Simulation summary

* a free-standing (110) film of 5 cation layers cut from polar orthorhombic (Pmn21) HfO2, indexed on a 3.4 × 5.1 × 3.8 Å cell, at -3% biaxial strain, bare: one-shot HSE06 on r2SCAN+rVV10 orbitals and geometries (remark: not checked against measurements; the k-mesh can miss a band edge) electron affinity (from the bulk band edge, mean of both faces) 2.30 eV
* isolated slab with 8 metal-atom layers built from bulk P21/c Hf0.5Zr0.5O2 in the (-101) orientation, Hf and Zr on alternate atomic planes, top and bottom surfaces each with 3 O exchanged for 3 NH per 35 Å² cell: one-shot HSE06 on r2SCAN+rVV10 orbitals and geometries (remark: not checked against measurements; sensitive to the arrangement of H; the k-mesh can miss a band edge) electron affinity (from the bulk band edge, mean of both faces) 0.75 eV